Computed values

Q: What does mBEEF give for La1 Ru2 Sc1 Sn2 in P4mm (remark: doubtful: it includes the strain energy of another functional's geometry)?
A: The E_form is -0.61 eV per atom.

Task: estimate the GGA-PBEsol result for ordered In0.5Al0.5As0.75Sb0.25 in Amm2.
Answer: lowest zone-center optical phonon frequency (negative if imaginary) 34.44 cm^-1, average lattice thermal conductivity at 300 K 13.45 W/(m K) and lattice thermal conductivity (κxx + κyy + κzz)/3 at 300 K with one isotope per element 13.50 W/(m K)

Task: estimate the r²SCAN result for H1 K1 Rb2 Te1 in P4/mmm.
Answer: directionally averaged hole effective mass (harmonic mean) 0.839 mₑ

Task: estimate the GGA-PBEsol result for ordered Ga2Te1.5Se1.5 in P1 (at 4 GPa).
Answer: lowest zone-center optical phonon frequency (negative if imaginary) 41.40 cm^-1

Task: estimate the HSE result for Ge1 Hf1 Zr1 in P4/nmm.
Answer: atomic volume 19.9 Å³ per atom

Task: estimate the r²SCAN result for Ag2 Mg2 P4 Sr3 in P-3m1.
Answer: elastic stiffness constant C13 28.63 GPa, elastic stiffness constant C33 93.65 GPa, elastic stiffness constant C44 39.63 GPa, Poisson's ratio (Hill) 0.219, vL (polycrystal) 5.256 km s⁻¹ and S-wave velocity of the polycrystalline material 3.151 km s⁻¹

Q: What does GGA-PBEsol give for CuAl2PSe2 in I-4m2 (remark: doubtful)?
A: The electron band mass is 0.23 mₑ.

Task: estimate the HSEsol result for Ag4 Au3 in Immm (+3.6% uniaxial strain along [010]).
Answer: calculated Eg 0.00 eV